## a-Al2O3 (7.2 OH/nm²), reaction SiMe2Cl2 → SiMe2Cl* + Cl* (SiMe2Cl2 = dichlorodimethylsilane), A = 1.11 nm² per cell
r2SCAN+rVV10 results
remark: one patch of a glass that a learned potential made; the slab has a lower form
net Bader charge of the reacting Al atom at the TS: 2.58 e
net Bader charge of the reacting O atom at the TS: -1.47 e
net Bader charge of the reacting Si atom at the TS: 2.94 e
net Bader charge of the reacting Cl atom at the TS: -0.78 e